tungsten silicide WSi$_2$ (space group I4/mmm), N$_\text{i}$, most stable site, N next to 2 Si and 2 W
functional: r²SCAN
N vibrational energy ħω (lowest of three modes, frozen host lattice): 66 meV
N vibrational energy ħω (middle of three modes, frozen host lattice): 85 meV
highest N vibrational frequency ħω in the rigid-lattice approximation: 94 meV

Ni2Al3 (space group P-3m1), interstitial N, another low site, N next to 4 Al and 1 Ni, 1.58 Å from the nearest ideal Ni site
functional: r²SCAN
N vibrational energy ħω (lowest of three modes, frozen host lattice): 62 meV
N vibrational energy ħω (middle of three modes, frozen host lattice): 63 meV
highest N vibrational frequency ħω in the rigid-lattice approximation: 76 meV